DFT results

r²SCAN on HSE06 geometries predicts that the (S_N–Li_Ga) defect complex in GaN (charge 0, spin 1/2, about Cs symmetry, nucleus: Ga with 4 N at 1.93 to 1.94 Å, 1.94 Å from the atom with the most spin, mean of 2 alike) (remark: the isotropic part lacks core polarization; in a test radical the isotropic part was over 25% off the all-electron value) has an A_iso(⁶⁹Ga) of -101 MHz and a ⁶⁹Ga anisotropic hyperfine parameter b (A∥ = a + 2b) of 1.36 MHz.